Computed values

When orthorhombic KCuZrF7 [Cmcm, No. 63] is calculated with r2SCAN, the formation energy is -3.23 eV/atom. When orthorhombic Lu3Pt5Al6 [Immm, No. 71] is calculated with r2SCAN, the V/N is 17.1 Å³ per atom. When trigonal Mg2ZnSb2 [P3m1, No. 156] is calculated with r²SCAN+rVV10, the K_0 is 51 GPa. When tetragonal KCrOF2 [P4/mmm, No. 123] is calculated with PBE, the ρ is 3.65 g cm⁻³, the decomposition energy (negative if stable) is 226 meV per atom, the E_coh per atom is 4.40 eV/atom and the N(E_F) is 0.28 per eV per atom.